{"formula": "V6Mo5Ge", "sg": "Immm", "xc": "DFT-r2SCAN", "single-crystal elastic constant C44 [GPa]": 75.8, "single-crystal elastic constant C55 [GPa]": 103, "single-crystal elastic constant C66 [GPa]": 66.5}
{"formula": "BaGd₂NiO₅", "sg": "Immm", "xc": "r2SCAN+U", "single-crystal elastic constant C11 [GPa]": 274, "single-crystal elastic constant C12 [GPa]": 57.9, "single-crystal elastic constant C13 [GPa]": 110, "single-crystal elastic constant C22 [GPa]": 262, "single-crystal elastic constant C23 [GPa]": 70.7, "single-crystal elastic constant C33 [GPa]": 243}
{"formula": "W₂As₃", "sg": "C2/m", "xc": "DFT-r2SCAN", "single-crystal elastic constant C44 [GPa]": 88.4, "single-crystal elastic constant C55 [GPa]": 108, "single-crystal elastic constant C66 [GPa]": 105, "single-crystal elastic constant C15 [GPa]": 44.6, "single-crystal elastic constant C25 [GPa]": -16.2, "single-crystal elastic constant C35 [GPa]": -5.1}
{"formula": "La₃Cu₄Zn₇", "sg": "C2/m", "xc": "DFT-r2SCAN", "single-crystal elastic constant C11 [GPa]": 120, "single-crystal elastic constant C12 [GPa]": 51.9, "single-crystal elastic constant C13 [GPa]": 55.1, "single-crystal elastic constant C22 [GPa]": 129, "single-crystal elastic constant C23 [GPa]": 66.7, "single-crystal elastic constant C33 [GPa]": 113}